First-principles data

crystal; symmetry; method; surface energy [J/m²]
Ge5SeS4(11-20) surface; R3m; r²SCAN; 0.34